First-principles data

| crystal | case | method | remark | segregation energy relative to the film center (negative = favorable) [eV per Al] |
|---|---|---|---|---|
| isolated slab with 6 metal-atom layers built from bulk P21/c HfO2 in the (-111) orientation | bare, doped with 1 Al for Hf and 1 F for O per 44 Å² cell, dopants in the outermost cation layer | LDA on r²SCAN+rVV10 geometries | the same calculation in r2SCAN+rVV10 missed its lab check | -0.964 |